formula & space group & case & functional & remark & result \\
\hline
ordered Ga0.875Al0.125As & F-43m & Cd at the Ga position, an ordered alloy, on the 24g site with 4 As neighbours at a mean 2.46 Å & r2SCAN & - & Bader charge of the Cd atom in charge state -1 0.52 e \\
a-InGaZnO4 (low density, 5.24 g/cc) & - & O atom (bonded to 2 In and 1 Zn; 3.72 Å from the defect) at interstitial H (charge +1; as a hydroxyl; nearest metals Zn at 2.5 Å, Zn at 2.6 Å, Ga at 3.3 Å, Zn at 3.4 Å and In at 3.4 Å) & r2SCAN & such values missed their lab check; a learned potential made the glass; includes a lasting rearrangement of the glass; the sign means little, as η is near 1 & ¹⁷O quadrupole coupling C_Q (eQV_zz/h) 5.36 MHz; EFG asymmetry parameter η 0.90 \\
amorphous indium gallium zinc oxide with an atomic ratio of In:Ga:Zn = 3:2:1 & - & H atom (neighbours Ga at 1.69 Å (which has 4 O), In at 2.10 Å (5 O), In at 2.13 Å (4 O); nearest O at 2.34 and 2.45 Å) at interstitial H (charge -1; as H on metal; nearest metals Ga at 1.7 Å, In at 2.1 Å, In at 2.1 Å, In at 2.9 Å and Ga at 3.2 Å) & LAK on r2SCAN geometries & such values missed their lab check, which had only other elements; a learned potential made the glass; usually not the lowest form at this charge & NQCC C_Q for ²H 0.038 MHz; EFG asymmetry parameter η 0.69 \\
interstitial O near the interface of amorphous ZrO2 on amorphous Al2O3 & - & 5.3 Å into the amorphous ZrO2 from interface 1, bonded to 3 Zr at charge +2, bonded to 3 Zr at charge -2 & r2SCAN & one site in one model; a metastable level in HSE06; its depth differs with its charge; the same calculation in HSE06 missed its lab check & defect level (0/-1) above E_V of a-ZrO2 1.50 eV \\